Calculated properties

We ran r²SCAN+rVV10 with HSE06 band edges on trigonal La2O3(01-11) contacted by FeCo(110) (remark: this method failed a lab check: a barrier's change between two metals on one substrate) and found that its n-type SBH is 2.21 eV and its p-type SBH is 3.07 eV.
We ran r²SCAN+rVV10 with HSE06 band edges on AlInP2(112) [zincblende (110)] contacted by Cr3C2(001) (remark: this method failed a lab check: a barrier's change between two metals on one substrate) and found that its n-type SBH is 0.84 eV and its p-type SBH is 1.35 eV.
We ran r²SCAN+rVV10 with HSE06 band edges on MgTiO3(01-12) contacted by MgAg(100) (remark: this method failed a lab check: a barrier's change between two metals on one substrate) and found that its n-type SBH is 0.62 eV and its p-type SBH is 4.65 eV.
We ran r²SCAN+rVV10 with HSE06 band edges on the LiF(001)–Au(111) interface and found that its n-type SBH is 7.14 eV.
When MgGa2 on α-Ga2O3(0001) is calculated with r²SCAN with HSE06 band edges (remark: this method failed its lab check), the n-type SBH is -0.46 eV and the p-type SBH is 5.09 eV.
We ran r²SCAN with HSE06 band edges on La2Sn5 on Ga2AsSb(001) (remark: this method failed its lab check) and found that its n-type SBH is 0.05 eV and its p-type SBH is 0.36 eV.
When the Nb5Si3/Si(100) metal-semiconductor junction, with W segregated at the interface is calculated with r²SCAN with HSE06 band edges (remark: this method failed its lab check), the n-type SBH is 0.47 eV and the p-type SBH is 0.65 eV.
When cubic GeTe(100) contacted by CoAl(100) is calculated with r²SCAN+rVV10 with HSE06 band edges (remark: this method failed a lab check: a barrier's change between two metals on one substrate), the n-type SBH is 0.35 eV and the p-type SBH is -0.07 eV.
We ran r²SCAN+rVV10 with HSE06 band edges on Ag2SeO4(001) contacted by HfW2(111) (remark: this method failed a lab check: a barrier's change between two metals on one substrate) and found that its n-type SBH is 0.34 eV and its p-type SBH is 1.70 eV.
We ran r²SCAN+rVV10 with HSE06 band edges on Fm-3m LaSb(100) on P-4m2 AlInP2(001) [zincblende (100)] (remark: this method failed a lab check: a barrier's change between two metals on one substrate) and found that its n-type SBH is 1.38 eV and its p-type SBH is 0.81 eV.
We ran r²SCAN+rVV10 with HSE06 band edges on InSe(0001) (P6_3/mmc) contacted by ErMg(111) (remark: this method failed a lab check: a barrier's change between two metals on one substrate; 4f levels left out) and found that its n-type SBH is 0.87 eV and its p-type SBH is 0.26 eV.
We ran DFT-HSE06 on PtSi(001)/Si(001), H interstitial at the interface (2D concentration of 0.84×10¹⁴ atoms per cm²) (remark: another sort of site lies lower; an idealized interface; the same calculation in r2SCAN failed its lab check) and found that its electron Schottky barrier height is 0.94 eV and its SBH for holes is 0.21 eV.
We ran r²SCAN with hybrid band edges on the a-Ta0.7Lu0.3O2.2/SiGe heterojunction (remark: a learned potential made the glass; this method failed its lab check) and found that its CBM of Ta0.7Lu0.3O2.2 relative to SiGe is 1.178 eV and its VBM of SiGe relative to Ta0.7Lu0.3O2.2 is 3.538 eV.
We ran r²SCAN with HSE06 band edges on LaCu2 on AlN(000-1) (remark: this method failed its lab check) and found that its n-type SBH is 2.64 eV and its p-type SBH is 2.97 eV.
We ran r²SCAN with HSE06 band edges on the PdSb2/SiGe(110) metal-semiconductor junction (remark: this method failed its lab check) and found that its n-type SBH is 0.83 eV and its p-type SBH is 0.20 eV.
When the CoSi/Si(100) metal-semiconductor junction, with In segregated at the interface is calculated with r²SCAN with HSE06 band edges (remark: this method failed its lab check), the n-type SBH is 0.63 eV and the p-type SBH is 0.49 eV.